crystal, symmetry, case, theory, result
intermetallic Co3Pt2PdNi2, Pmmm, -, EAM (force field), V/N 12 Å^3/atom
rock-salt tantalum(IV) carbide, -, -, LAK, density of states N(E) averaged over approximately EF ± 0.2 eV 0.292 states/eV per atom; Fermi-surface average of vF 10.39 10⁵ m/s
Ca5Ga2P4 (calcium gallium phosphide), Cmce, -, GGA-PBEsol, V/N 26 Å^3/atom
intermetallic V2Cr3, I4/mmm, -3% biaxial strain in the (001) plane, r²SCAN, perpendicular strain ε⊥ along the (001) normal 2.253 %